Computed values

[one-shot HSE06 on r2SCAN+rVV10 orbitals and geometries] bulk α-PbO2-type (Pbcn) TiO2 (remark: not checked against measurements; these methods wrongly put other TiO2 phases below rutile): energy relative to bulk rutile (P42/mnm) = -8.7 meV per cation